Formula, Symmetry, Case, experiment, Method, Remark, Result
ordered Sn0.5Ge0.5Se, Pmc21, "2D form, thickness 1 layer", -, optB88-vdW, doubtful, E_vac − E_CBM 3.87 eV
HgTe, F-43m, -, "formation enthalpy = -32.2 kJ/mol (cubic, 298 K)", DFT-PBEsol, doubtful, heat of formation -0.17 eV per atom
Li2VAlO4(100), Pmmn, 8.1-Å-thick slab, -, DFT-PBEsol, -, mean NN distance 1.853 Å; film thickness (nucleus to nucleus) 6.328 Å; shortest interatomic distance 1.764 Å
zinc-blende SiGe, F-43m, "(110) surface, 9.8 Å film, hydrogen-capped", -, DFT-PBEsol, -, E_vac − E_CBM 3.51 eV
ZrSeTe, R3m, "2D form, N = 2 layers", -, PBE+D3(BJ), doubtful, E_vac − E_VBM 5.47 eV
Mo2GaC MAX phase, -, "neutral V(Ga), 32-atom simulation cell", -, DFT-PBEsol, -, density of electronic states g(E) within roughly 0.4 eV on either side of the Fermi level 0.565 states/eV per atom
InCu7O4, P2/m, "N(O) (4-fold site), 1 of 8 replaced", -, DFT-PBE, doubtful: it includes the strain energy of another functional's geometry, substitutional energy 2.18 eV
TiS2(110), I-42d, 7.6-Å-thick slab, "bulk TiS2 (P-3m1): band gap = 0.2 eV (approximate, degenerate semiconductor)", DFT-PBE, "doubtful: the cells may differ in a second way, such as a distortion that only some of them made, so their differences needn't come from the stated change", calculated band gap 1.09 eV
Sc3GaInN5, Fmm2, -, -, DFT-r2SCAN, -, atomic volume 11.4 Å^3/atom
Al4P2AsSb(11-20), R3m, 4.1-Å-thick slab, -, DFT-PBE, -, mean NN distance 2.383 Å; film thickness (nucleus to nucleus) 3.118 Å; shortest interatomic distance 2.301 Å
HfMoN2, P-6m2, -, -, rSCAN, -, density of electronic states g(E) within roughly 0.4 eV on either side of the Fermi level 0.506 states/eV per atom
Sr2Sc2CAs2, P-6m2, "neutral V(Sc) (3-fold site), 28-atom simulation cell", -, DFT-r2SCAN, "doubtful: the cell, or its vacuum, may be too small for this result", average displacement of first-nearest-neighbor atoms away from the defect site 1.048 Å; maximum displacement of a host atom from its unrelaxed position 2.121 Å
Ag(001), -, 16.2-Å-thick slab, Ag (Fm-3m): mean surface energy = 1.14 J/m², CHGNet 0.3.0 (machine-learned potential), -, specific surface energy 0.56 J/m²
Sn3Si3N8, Pm, -, -, HSE06@PBE, -, calculated largest spacing between adjacent energy levels near the Fermi level 2.840 eV; calculated energy separation between the highest filled and lowest empty states 2.840 eV
ordered SiSe1.5S0.5, C2, -, -, DFT-PBE, -, conduction-band effective mass 0.57 m₀
CoNiSi2(010), Pmc21, 17.3-Å-thick slab, -, DFT-PBEsol, -, density of electronic states g(E) within roughly 0.2 eV on either side of the Fermi level 0.424 states/eV per atom
BaPbSn2O6, I-42m, -, -, DFT-PBE, -, heat of formation -1.72 eV per atom
Nb2AsP, Imm2, "neutral As-on-Nb antisite (next to 2 As and 4 P), 36-atom cell, from the pure elements", -, r2SCAN+SOC, doubtful: it includes the strain energy of another functional's geometry, defect formation enthalpy ΔHf 4.13 eV
PdTaNbS6, Cm, "2D form, thickness 1 layer", -, DFT (LDA), -, heat of formation -1.01 eV per atom
InGaO3, R3c, "neutral V(In), 40-atom simulation cell", -, DFT (LDA), -, average displacement of first-nearest-neighbor atoms away from the defect site 0.139 Å; maximum displacement of a host atom from its unrelaxed position 0.232 Å
NbSiC2, P3m1, "N(C) (next to 3 Nb and 1 Si), 6.25% N doping", -, DFT-r2SCAN, -, density of electronic states g(E) within roughly 0.4 eV on either side of the Fermi level 0.316 states/eV per atom
NiCu, -, "(100)-oriented film, around 8 Å thick, {111} surface in the parent cubic setting, substitutional Ag on the outermost Cu sites", -, DFT-PBEsol, -, mean NN distance 2.424 Å; out-of-plane distance between the outermost atoms 7.488 Å; substituent–host nearest-neighbor distance in the film 2.661 Å
Mo4S3Se5, Pm, -, -, rev-vdW-DF2, -, atomic volume 19.5 Å^3/atom
RuIr, C2/m, "(100) surface, 8.8 Å film", -, DFT-r2SCAN, -, workfunction 5.36 eV